PBEsol+D3 gives K<sub>2</sub>GeCl<sub>6</sub> (I4/m) (remark: doubtful) a heat of formation of -1.7 eV atom⁻¹.
HSE predicts that NbAl3CN3 (P3m1) (remark: doubtful: it includes the strain energy of another functional's geometry) has a heat of formation of -0.7 eV atom⁻¹.
RPA@r²SCAN gives CaCu<sub>2</sub>O<sub>3</sub> (Cmmm) (remark: doubtful: it includes the strain energy of another functional's geometry) a heat of formation of -1.5 eV atom⁻¹.
MACE-MPA-0 (machine-learned potential) gives Ga<sub>3</sub>B<sub>2</sub>SbN<sub>3</sub>As<sub>3</sub> (P31m) a heat of formation of 0.0 eV atom⁻¹.
GGA-PBEsol gives YZr<sub>2</sub>Au<sub>3</sub> (P4/mmm) a heat of formation of -0.6 eV atom⁻¹.
mBEEF predicts that Mn<sub>2</sub>FePtCo<sub>2</sub> (P4mm) (remark: doubtful: it includes the strain energy of another functional's geometry) has a heat of formation of -0.3 eV atom⁻¹.
HSE gives Hf<sub>4</sub>AuCu<sub>2</sub>Ga (R-3m) a heat of formation of -0.2 eV atom⁻¹.
r²SCAN gives SrTl<sub>2</sub>P<sub>2</sub> (P6<sub>3</sub>/mmc) a heat of formation of -0.5 eV atom⁻¹.